formula  symmetry  case  measured  functional  remark  ionization potential (IP) [eV]
ordered Hf0.75Zr0.25Se2  -  two-dimensional crystal  -  DFT-PBE  -  5.58
SSeSn  P6_3mc, no. 186  two-dimensional crystal, 1-layer-thick film  -  HSEsol  doubtful  6.86
ordered InP0.5Sb0.5(11-20) surface  P3m1, no. 156  6.6-Å-thick slab  -  DFT-PBEsol  -  5.04
Cs2SnBrCl5  I4mm  (100) surface, 14.8 Å film  -  DFT-r2SCAN  -  7.34
Cl5Li2Lu(100) surface  I4/m, no. 87  8.1-Å-thick slab  -  DFT-PBE  -  7.49
GeO2  P43212  (100) surface, 5.0 Å film  -  DFT-PBEsol  -  8.47
AlGaN4Sc2(110) surface  P4/mmm, no. 123  8.7-Å-thick slab  -  DFT-PBEsol  -  3.80
vacancy-ordered double perovskite Br6Cs2Pt(110) surface  Fm-3m, no. 225  7.5-Å-thick slab  -  DFT-r2SCAN  -  6.67
BCsNa2O3  -  film with its surfaces parallel to the (100) planes, around 9 angstroms thick, outermost oxygen swapped out for sulfur  -  PBE0@PBE  -  4.77
ordered In0.75Ga0.25P(010) surface  Cm, no. 8  10.2-Å-thick slab  -  DFT-r2SCAN  -  5.52
CdSnCl4  C2/m  sheet, 2 layers  -  rev-vdW-DF2  -  6.95
MoSeTe  P-3m1, no. 164  two-dimensional crystal, N = 2 layers  -  r2SCAN+D3(BJ)  -  5.67
MoSTe  R3m, no. 160  two-dimensional crystal, 1-layer-thick film  -  DFT-r2SCAN  doubtful  4.53
stishovite (O2Si)  -  (001) surface plane, 4.0-Å-thick slab  O2Si (amorphous): ionisation energy = 9.4 eV  PBEsol+D3  -  6.82
ZrSSe  P-3m1  sheet, 2 layers  -  DFT-HSE06  -  6.22
CuPt-ordered In2SbAs  R3m  (11-20) surface, 8.9 Å film  -  DFT-HSE06  -  5.08
monoclinic ClKO3(010) surface  -  16.8-Å-thick slab  -  DFT-PBEsol  -  6.70
ordered Zr0.5Ti0.5O2(001) surface  I4_1/a, no. 88  5.2-Å-thick slab  -  DFT-PBEsol  -  7.42
Y2OTe2  P-6m2  (11-20) surface, 8.0 Å film  -  DFT-PBE  -  4.27
ordered InTe0.5Se0.5  R3m, no. 160  two-dimensional crystal, N = 3 layers  -  DFT (LDA)  doubtful  4.93
GeBiSbTe4  Cm  sheet, 2 layers  -  DFT-r2SCAN  doubtful  5.34
Se2Sn3Te(100) surface  Immm, no. 71  8.7-Å-thick slab  -  DFT-PBE  -  4.35
CdSe  -  film with its surfaces parallel to the (10-10) planes, thickness t ≈ 11 Å  -  DFT-r2SCAN  -  5.91
O4WZn  -  film with its surfaces parallel to the (001) planes, thickness t ≈ 7 Å  -  DFT-PBEsol  -  7.63